Calculated properties

We ran harmonic transition-state theory on r2SCAN+rVV10//rev-vdW-DF2 on CO$_2$* → CO* + O* on Mo(110) precovered with 5.3 C/nm² (surface cell area 1.12 nm²) (remark: the same calculation in rev-vdW-DF2 missed its lab check on clean surfaces' barriers; the surface itself rearranges; the layer rearranges into a lower form than its reference; the layer has a lower arrangement that the search missed) and found that its common logarithm of the rate constant of the back reaction in s⁻¹ per site, at 300 °C and unit coverages is -4.5.